Calculated properties

* Al3InPAsSb2 (Amm2, #38): r2SCAN+rVV10 mean electron effective mass 0.20 m_e
* Hg8N4I3Cl (P-3m1, #164): DFT (PBEsol) mean electron effective mass 0.24 m_e
* AgNCO (P2_1/m, #11), two-dimensional crystal, 3 layers: vdW-DF-C09 mean electron effective mass 2.34 m_e
* SnGeZrF8 (Cm, #8): rev-vdW-DF2 (remark: doubtful) mean electron effective mass 1.20 m_e
* CaMg2CdTeSe3 (Immm, #71): DFT (PBEsol) mean electron effective mass 0.30 m_e
* TlCuS (P4/nmm, #129): MVS mean electron effective mass 0.33 m_e
* PbCdSnS3 (P3m1, #156): r2SCAN+rVV10 mean electron effective mass 0.27 m_e
* Mg3ZnSe3Te (Pmm2): r2SCAN meta-GGA mean electron effective mass 0.20 m_e
* ordered AlP0.6Sb0.4 (Imm2, #44): DFT (PBEsol) (remark: doubtful) mean electron effective mass 0.33 m_e
* SrPb2Te3 (Immm, #71): LDA (VWN) mean electron effective mass 0.15 m_e
* zinc molybdate (C2/c, #15): r2SCAN+rVV10 mean electron effective mass 3.97 m_e
* SnGeSi4N8 (Pm, #6): r2SCAN+rVV10 mean electron effective mass 0.42 m_e
* CsRbAg2SSe (Pm, #6): HSE06 hybrid DFT mean electron effective mass 0.46 m_e
* LiLuS2 (I41/amd): DFT-LDA mean electron effective mass 0.32 m_e
* Mg4SiGeO8 (Pmc21): OFR2 mean electron effective mass 0.41 m_e
* indium sulfide (Cmc2_1, #36), two-dimensional crystal, 1 layer: r2SCAN+D3(BJ) mean electron effective mass 0.32 m_e